First-principles data

TaNb₅P₆(010) (space group Imm2, #44), film 10.0 angstroms in thickness | PBE | specific surface energy 2.64 J/m^2